La₂ScPt₄Ge₃ [P-4m2] by r²SCAN => Pt 5d PDOS per atom integrated over occupied states 9.0, DOS-weighted average of E − EF over occupied Pt 5d states -3.84 eV, Ge 4s PDOS per atom integrated over occupied states 1.4, DOS-weighted average of E − EF over occupied Ge 4s states -9.25 eV, Ge 4p PDOS per atom integrated over occupied states 2.9, DOS-weighted average of E − EF over occupied Ge 4p states -3.63 eV
TaCoP2 [Pnma] by r²SCAN => Ta 5d PDOS per atom integrated over occupied states 4.2, DOS-weighted average of E − EF over occupied Ta 5d states -3.36 eV, Co 3d PDOS per atom integrated over occupied states 8.0, DOS-weighted average of E − EF over occupied Co 3d states -2.12 eV, P 3p PDOS per atom integrated over occupied states 3.5, DOS-weighted average of E − EF over occupied P 3p states -4.59 eV
Hg₃Tl [Pm-3m] by r²SCAN => Hg 5d PDOS per atom integrated over occupied states 10, DOS-weighted average of E − EF over occupied Hg 5d states -7.26 eV, Tl 6s PDOS per atom integrated over occupied states 2.0, DOS-weighted average of E − EF over occupied Tl 6s states -6.19 eV, Tl 6p PDOS per atom integrated over occupied states 2.1, DOS-weighted average of E − EF over occupied Tl 6p states -3.56 eV
ZnSnO₃ [R-3c] by r²SCAN => Zn 3d PDOS per atom integrated over occupied states 9.9, band center ε_3d − E_VBM of occupied Zn states -4.38 eV, Sn 5s PDOS per atom integrated over occupied states 0.6, band center ε_5s − E_VBM of occupied Sn states -6.57 eV, Sn 5p PDOS per atom integrated over occupied states 0.9, band center ε_5p − E_VBM of occupied Sn states -4.02 eV
Ba₂ScTcO₆ [C2/m] by r²SCAN => O 2p PDOS per atom integrated over occupied states 5.0, DOS-weighted average of E − EF over occupied O 2p states -3.48 eV
Zr2NiIr [Pmn21] by r²SCAN => Zr 4d PDOS per atom integrated over occupied states 3.0, DOS-weighted average of E − EF over occupied Zr 4d states -2.55 eV, Ni 3d PDOS per atom integrated over occupied states 8.8, DOS-weighted average of E − EF over occupied Ni 3d states -2.02 eV, Ir 5d PDOS per atom integrated over occupied states 8.0, DOS-weighted average of E − EF over occupied Ir 5d states -3.29 eV
MgNi2Ir [Cmmm] by r²SCAN => Ni 3d PDOS per atom integrated over occupied states 8.9, DOS-weighted average of E − EF over occupied Ni 3d states -1.81 eV, Ir 5d PDOS per atom integrated over occupied states 8.1, DOS-weighted average of E − EF over occupied Ir 5d states -3.33 eV
La₄ScIn₃ [I4/mmm] by r²SCAN => La 5d PDOS per atom integrated over occupied states 2.3, DOS-weighted average of E − EF over occupied La 5d states -1.40 eV, La 4f PDOS per atom integrated over occupied states 0.1, DOS-weighted average of E − EF over occupied La 4f states -0.80 eV, Sc 3d PDOS per atom integrated over occupied states 1.6, DOS-weighted average of E − EF over occupied Sc 3d states -0.65 eV
BaNi₃Sb₂ [C2/m] by r²SCAN => Ba 5p PDOS per atom integrated over occupied states 6.0, DOS-weighted average of E − EF over occupied Ba 5p states -13.91 eV, Ni 3d PDOS per atom integrated over occupied states 9.0, DOS-weighted average of E − EF over occupied Ni 3d states -1.69 eV, Sb 5s PDOS per atom integrated over occupied states 1.7, DOS-weighted average of E − EF over occupied Sb 5s states -9.98 eV
TmPd₂In [Fm-3m] by r²SCAN => Tm 5d PDOS per atom integrated over occupied states 2.0, DOS-weighted average of E − EF over occupied Tm 5d states -2.93 eV, Pd 4d PDOS per atom integrated over occupied states 9.3, DOS-weighted average of E − EF over occupied Pd 4d states -3.29 eV, In 5s PDOS per atom integrated over occupied states 1.1, DOS-weighted average of E − EF over occupied In 5s states -6.14 eV
K3MnRe2O9 [P-3m1] by r²SCAN+U => K 3p PDOS per atom integrated over occupied states 6.0, DOS-weighted average of E − EF over occupied K 3p states -13.23 eV, Mn 3d PDOS per atom integrated over occupied states 5.1, DOS-weighted average of E − EF over occupied Mn 3d states -3.28 eV, Re 5d PDOS per atom integrated over occupied states 4.0, DOS-weighted average of E − EF over occupied Re 5d states -6.62 eV
Y₃Pd₄Si₄ [Immm] by r²SCAN => Y 4d PDOS per atom integrated over occupied states 2.0, DOS-weighted average of E − EF over occupied Y 4d states -2.53 eV, Pd 4d PDOS per atom integrated over occupied states 9.2, DOS-weighted average of E − EF over occupied Pd 4d states -3.96 eV, Si 3p PDOS per atom integrated over occupied states 3.0, DOS-weighted average of E − EF over occupied Si 3p states -3.21 eV